{"formula": "Mg4S3Te", "sg": "R3m, No. 160", "xc": "r²SCAN", "mean atomic volume [Å³ per atom]": 25}
{"formula": "Li6BiSb", "sg": "Pmmn, No. 59", "case": "2 + 2 superlattice", "xc": "WC", "remark": "doubtful: it includes the strain energy of another functional's geometry", "formation energy from the elements [eV atom⁻¹]": -0.6}
{"formula": "HfMoSn2S8", "sg": "C2/m, No. 12", "case": "+0.75% biaxial strain in the (010) plane", "xc": "PET-OMat-S (machine-learned potential)", "mean atomic volume [Å³ per atom]": 24}
{"formula": "MgHg4SSe4", "sg": "R3m", "xc": "PBEsol0", "calculated Eg^dir [eV]": 0.843}
{"formula": "Ag3AuIn8", "sg": "Pm-3m, No. 221", "xc": "r²SCAN", "bulk modulus K [GPa]": 58}
{"formula": "IrRhZnSn", "sg": "F-43m, No. 216", "xc": "PET-MAD-S 1.6 (machine-learned potential)", "polycrystalline P-wave velocity [km s⁻¹]": 4.296, "transverse acoustic velocity vT in polycrystalline form [km s⁻¹]": 1.992, "Debye temperature from elastic wave velocities [K]": 270.9}
{"formula": "Mo2IrZn", "sg": "P4/mmm, No. 123", "xc": "SevenNet-0 (machine-learned potential)", "lowest optical phonon frequency at Γ (imaginary shown as negative) [cm⁻¹]": 83.29}
{"formula": "tin disulfide", "sg": "R-3m, No. 166", "case": "+3% uniaxial strain along [1-100]", "xc": "optB88-vdW", "mean atomic volume [Å³ per atom]": 24}
{"formula": "baddeleyite (zirconia)", "xc": "r²SCAN", "minimum first-shell coordination distance d_min of O [Å]": 2.056, "maximum distance from O to its first-shell neighbors [Å]": 2.265}
{"formula": "black orthorhombic cesium lead iodide", "case": "+0.5% biaxial strain in the (001) plane", "xc": "DD-RSH-CAM", "calculated Eg^dir [eV]": 3.877}
{"formula": "Ta3Mo4", "sg": "R-3m, No. 166", "xc": "r²SCAN", "length of lattice vector a [Å]": 4.509, "unit-cell edge length c [Å]": 19.70, "density ρ [g/cm3]": 13.31, "nearest-neighbor distance averaged over all atoms [Å]": 2.728}
{"formula": "dimanganese nitride", "sg": "P63/mmc, No. 194", "case": "+1.2% biaxial strain in the (0001) plane", "xc": "HSE", "remark": "without LO-TO splitting", "highest-frequency Γ mode without LO–TO splitting [cm⁻¹]": 625}
{"formula": "YFeSi", "sg": "P4/nmm, No. 129", "xc": "PET-OMat-S (machine-learned potential)", "formation energy from the elements [eV atom⁻¹]": -0.6}
{"formula": "Mg3SnS4", "sg": "P4/mmm, No. 123", "xc": "GGA-PBEsol", "formation energy from the elements [eV atom⁻¹]": -1.2}
{"formula": "Cs2TlVSe4", "sg": "I-42m, No. 121", "xc": "HSE", "calculated Eg^dir [eV]": 2.582}
{"formula": "SrCoSi", "sg": "P4/nmm, No. 129", "xc": "HSE", "lowest optical phonon frequency at Γ (imaginary shown as negative) [cm⁻¹]": 93.69}
{"formula": "AgBaIrH6", "sg": "F-43m, No. 216", "xc": "HSE", "calculated Eg^dir [eV]": 4.564}
{"formula": "WC-type niobium nitride", "sg": "P-6m2, No. 187", "case": "-3% biaxial strain in the (10-10) plane", "xc": "HSE", "mean density of states in a window of roughly ±0.2 eV centred on EF [states/eV per atom]": 0.051}
{"formula": "wurtzite magnesium selenide", "sg": "P63mc, No. 186", "case": "+2% biaxial strain in the (0001) plane", "observed": "unstrained MgSe (phase not stated): refractive index = 2.44 (at 589 nm); unstrained MgSe (rock-salt, Fm-3m): electronic permittivity = 5.95", "xc": "PBEsol+D3(BJ)", "lowest optical phonon frequency at Γ (imaginary shown as negative) [cm⁻¹]": 55.69, "⟨ε∞⟩": 4.756, "directionally averaged long-wavelength refractive index": 2.181, "extraordinary minus ordinary refractive index": 0.045}
{"formula": "La2Ru3Co", "sg": "R-3m", "xc": "SevenNet-l3i5 (machine-learned potential)", "remark": "without LO-TO splitting", "highest-frequency Γ mode without LO–TO splitting [cm⁻¹]": 165}
{"formula": "Cr2Ru5Ir", "sg": "I4/mmm, No. 139", "xc": "GGA-PBEsol", "remark": "not the ground state; doubtful: the cell and its end members may not have kept one structure", "enthalpy of mixing ΔH_mix from the Pm-3m end members CrIr3 and CrRu3 [meV per atom]": -17.18}
{"formula": "NbTiMo4", "sg": "Cmmm, No. 65", "xc": "GGA-PBEsol", "lowest optical phonon frequency at Γ (imaginary shown as negative) [cm⁻¹]": 192.0, "electron-phonon coupling strength λ": 0.287, "electron mean free path λ (300 K) [nm]": 13.38}
{"formula": "YAuZnIn", "sg": "F-43m, No. 216", "case": "on the lattice of ScAuZnIn", "xc": "LDA", "mean density of states in a window of roughly ±0.2 eV centred on EF [states/eV per atom]": 0.274, "average vF [10⁵ m/s]": 9.603}
{"formula": "Pt6CdAg3", "sg": "Pm, No. 6", "case": "+2.25% biaxial strain in the (010) plane", "xc": "WC", "mean density of states in a window of roughly ±0.2 eV centred on EF [states/eV per atom]": 0.654}
{"formula": "GaAlP2", "sg": "P-4m2, No. 115", "xc": "r²SCAN", "length of lattice vector a [Å]": 3.865, "unit-cell edge length c [Å]": 10.91, "density ρ [g/cm3]": 3.234, "nearest-neighbor distance averaged over all atoms [Å]": 2.364, "minimum first-shell coordination distance d_min of Ga [Å]": 2.362, "maximum distance from Ga to its first-shell neighbors [Å]": 2.366}
{"formula": "CuTi2Sb3", "sg": "P-4m2, No. 115", "xc": "HSE", "calculated band gap [eV]": 0.0}
{"formula": "K2TeBr3Cl3", "sg": "Cm, No. 8", "xc": "r²SCAN", "remark": "doubtful", "reciprocal of the direction-averaged inverse hole effective mass [m0]": 1.704}
{"formula": "ZrPb3O8", "sg": "C222, No. 21", "xc": "HSE", "calculated band gap [eV]": 2.1}
{"formula": "LaAgNiZn", "sg": "R3m", "xc": "LDA", "mean density of states in a window of roughly ±0.2 eV centred on EF [states/eV per atom]": 0.628, "average vF [10⁵ m/s]": 4.160}
{"formula": "Cd3HgTe4", "sg": "R3m, No. 160", "case": "+2.25% uniaxial strain along [1-100]", "xc": "PET-OMat-S (machine-learned potential)", "remark": "without LO-TO splitting", "highest-frequency Γ mode without LO–TO splitting [cm⁻¹]": 144}
{"formula": "Ga5Al2P4As3", "sg": "R3m, No. 160", "xc": "GGA-PBEsol", "mean atomic volume [Å³ per atom]": 21}
{"formula": "FrRb2TaO4", "sg": "I-42m, No. 121", "xc": "mBJ", "conduction-band effective mass [m0]": 0.53}